Compound; Case; Theory; Remark; Result
low-density amorphous InGaZnO4 (5.24 g/cm³); "O atom (bonded to 2 In and 2 Ga; to 2 In and 1 Ga without the defect; 2.80 Å from the defect) at interstitial H (charge -1; as H on metal; nearest metals Zn at 1.8 Å, In at 1.9 Å, Zn at 2.7 Å, Ga at 2.7 Å and In at 2.8 Å)"; r2SCAN meta-GGA; "not checked against measurements; a learned potential made the glass; usually not the lowest form at this charge; includes a lasting rearrangement of the glass; without the cell's charged background, about 0.2 eV higher per unit of positive charge; with the core hole its sign may differ"; "initial-state O 1s binding-energy shift (relative to its element's mean in the defect-free film) 0.00 eV; initial-state O 1s binding-energy shift (relative to the same atom without the defect) -0.01 eV"
Ru(CH3C(CH)CHC(CH2)CH3)(EtCp) adsorbed on Ru(0001); -; rev-vdW-DF2; "this method missed its lab check; some starts fell apart, so it may be short-lived"; formation energy (against Ru(s), CH4(g) and H2(g)) 10.31 eV
gas-phase negative ion formation via e⁻ + InOI → InO + I⁻; -; B2GP-PLYP-D3(BJ)//ωB97X-D3(BJ); not checked against measurements; thermochemical threshold energy at 0 K -0.53 eV
the gas-phase reaction GaPh3 → GaPh2 + Ph; -; a collision-limit estimate on r2SCAN-D4//PBE0-D3(BJ); not checked against measurements; "log10 of an upper bound on the high-pressure rate constant in s⁻¹ (200 °C) -16.9; log10 of an upper bound on the high-pressure rate constant in s⁻¹ (300 °C) -10.3; log10 of an upper bound on the high-pressure rate constant in s⁻¹ (400 °C) -5.7"
aqueous cleavage of the Ga-N bond of [Ga(OH)3-NH2]⁻ (a cluster model of GaN in an alkali) by water; model with 3 extra explicit waters, bond hydrolysis in pure water; LC-ωPBE-D3(BJ)/SMD//B3LYP-D4; "this method missed its lab check; includes the metal's uptake of water; the metal may hold too few waters"; "Gibbs energy of the reactant complex relative to the separated reactants (25 °C) -29.8 kJ/mol; Gibbs energy of the transition state relative to the separated reactants (Ga-N breaks, 25 °C) -25.3 kJ/mol; Gibbs energy of the product complex relative to the separated reactants (25 °C) -38.9 kJ/mol"
bare (100) face of Si with tilted dimers in p(2×2) periodicity; one impact of a neutral 75 eV Ar atom, perpendicular incidence, nominal impact point 0.1 Å from the topmost Si, incidence axis 0.10 Å from Si in the top layer and 1.82 Å from Si 1.4 Å below that layer, Ts = 0 K; r2SCAN molecular dynamics; "not checked against measurements; one trajectory, not a mean"; "kinetic energy of the reflected Ar 1.14 eV; share of its energy that the reflected Ar keeps 1.5 %; exit angle of the reflected Ar (from the normal) 23 degrees; scattering angle of the reflected Ar (from its incident direction) 157 degrees"
the gas-phase reaction [Ga(NEtMe)]2 → 2 Ga(NEtMe); -; a collision-limit estimate on CCSD(T)//PBE0-D3(BJ); not checked against measurements; "log10 of an upper bound on the high-pressure rate constant in s⁻¹ (200 °C) 9.4; log10 of an upper bound on the high-pressure rate constant in s⁻¹ (300 °C) 11.2; log10 of an upper bound on the high-pressure rate constant in s⁻¹ (400 °C) 12.4"
H_i near the interface of Al0.25Ga0.75N grown pseudomorphically on GaN(0001); site in GaN, distance to interface 1 = 5.3 Å, GaN(0001) of Ga polarity next to Al0.25Ga0.75N, q = +1: bound to 1 N, q = -1: bound to 3 Ga; HSE06 hybrid DFT; one site in one model; "net spin moment (charge state +1) 0.00 μB; length of the H atom's shortest bond, to N (charge state +1) 1.005 Å; intrinsic atomic orbital (IAO) charge of the H atom (charge state +1) 0.24 e"